Simulation summary

1. Ag2Sc (space group I4/mmm, No. 139): isotropic Eliashberg theory in r2SCAN superconducting critical temperature Tc (isotropic Migdal–Eliashberg, r2SCAN) 0.0 K
2. Cs2AuSb (space group Cmcm): r2SCAN+rVV10 with independent particles and r2SCAN+rVV10's gap, where absorption reaches 1 per μm (remark: by direct transitions alone, 0.27 eV above the indirect gap) absorption onset (α = 1 μm⁻¹) 1.52 eV
3. Ba3Pd2Bi2S (space group R-3m): r²SCAN ρ 6.90 g/cm³, formation energy with respect to competing phases 10 meV atom⁻¹, atomization energy per atom 3.97 eV atom⁻¹, total DOS at the Fermi energy 0.52 per eV per atom
4. YThRh6H2 (space group Fm-3m): r²SCAN magnetic moment 0.00 μB per atom
5. AuCl (space group Cmme, No. 67), temperature: 300, carriers: holes, doping: 19: AMSET in r2SCAN with spin-orbit coupling AMSET-predicted Seebeck coefficient α at nh = 10¹⁹ cm⁻³ and T = 300 K 340 uV/K
6. YPd6Pb (space group Fm-3m): GGA-PBEsol magnetic moment 0.00 μB per atom
7. Pb7Rh3 (space group Im-3m, No. 229): a learned potential, at 300 K with vibrations, on a structure that the potential relaxed and DFT didn't finite-temperature volume V at 300 K (MLIP, vibrations included) 22.97 Å³/atom
8. Ca8CoCu7Sn8 (space group P3m1): r²SCAN formation energy per atom -0.45 eV atom⁻¹
9. LaRe2Si2 (space group Imma, No. 74): r²SCAN r2SCAN logarithmically averaged phonon energy ħω_log 18.2 meV, twice the first moment of the Eliashberg function α²F(ω) in r2SCAN 136 meV²
10. CaP2Pa (space group Fd-3m, No. 227): r²SCAN root mean square Fermi velocity 2.43 10⁵ m/s
11. HfIrSi (space group I4_1md, No. 109): GGA-PBE formation energy per atom -0.75 eV atom⁻¹
12. GaO4P (space group Cc, No. 9): r²SCAN formation energy per atom -2.30 eV atom⁻¹; vs expt.: GaO4P (trigonal, P3121): formation enthalpy = -1413 kJ/mol, or -2.441 eV/atom